Calculated properties

At the r2SCAN level, ordered Sc₀.₅Ga₂.₅BN₄ (P3m1) (lattice fixed to that of ScAl₅B₂N₈) shows a CBM effective mass of 0.80 m₀.
At the r2SCAN+D3(BJ) level, C₂H₈FN₄O₄P (Cc) (uniaxial [001] strain of -2.4%, laterally clamped) (remark: doubtful) shows a CBM effective mass of 3.38 m₀.